Simulation summary

| crystal | system | theory | remark | reaction energy of the ligand's uptake [eV] |
|---|---|---|---|---|
| LaF3(0001) | reaction LaI2* + F* + SiI4(g) → LaI3* + SiFI3(g) at a top La atom (originally bonded to 9 F), periodic surface cell, 1.33 nm² in area | RPBE//r2SCAN+rVV10 | not checked against measurements | -0.21 |
| chlorinated monoclinic HfO2(-111) surface at a Cl coverage of 9.2 nm⁻² | reaction Hf(hfac)2* + Cl* + Hhfac(g) → Hf(hfac)3* + HCl(g) at a top Hf atom (originally bonded to 4 O and 3 Cl), periodic surface cell, 1.31 nm² in area | HSE06-D3(BJ)//r2SCAN+rVV10 | not checked against measurements; a state may be metastable; crowded by its periodic images; includes the strain of a crowded layer; may include a rearrangement of the surface | 0.00 |
| AlN(0001), with three F for every four top Al atoms | reaction Al* + F* + Sn(acac)2(g) → Al(acac)* + SnF(acac)(g) at a top Al atom (originally bonded to 3 N and 3 F), 1.33 nm² cell | ωB97M-V//r2SCAN+rVV10 | not checked against measurements; the polar slab has an unscreened field | -2.35 |
| fluorinated α-Al2O3(0001) with 15.3 F/nm² | reaction AlI* + F* + HI(g) → AlI2* + HF(g) at a top Al atom (originally bonded to 3 O and 3 F), periodic surface cell, 1.37 nm² in area | r2SCAN+rVV10 | not checked against measurements | 1.99 |
| ScF3(100) at its sixfold site | reaction ScCl2* + F* + HCl(g) → ScCl3* + HF(g) at a top Sc atom (originally bonded to 6 F), 1.62 nm² cell | ωB97M-V//r2SCAN+rVV10 | not checked against measurements; a state may be metastable | 0.65 |
| ZrF4 (amorphous) | reaction ZrCl* + F* + SiCl4(g) → ZrCl2* + SiFCl3(g) at a top Zr atom (originally bonded to 6 F), periodic surface cell, 1.39 nm² in area | ωB97M-V//r2SCAN+rVV10 | not checked against measurements; a state may be metastable; one site of one small amorphous model | 0.10 |
| amorphous HfF4 | reaction Hf(HCOO)3* + F* + HCOOH(g) → Hf(HCOO)4* + HF(g) at a top Hf atom (originally bonded to 6 F), 1.39 nm² cell | rev-vdW-DF2//r2SCAN+rVV10 | not checked against measurements; one site of one small amorphous model | 0.13 |
| AlF3 (amorphous) | reaction Al* + F* + H2(g) → AlH* + HF(g) at a top Al atom (originally bonded to 5 F), periodic surface cell, 1.39 nm² in area | ωB97M-V//r2SCAN+rVV10 | not checked against measurements; one site of one small amorphous model | 1.69 |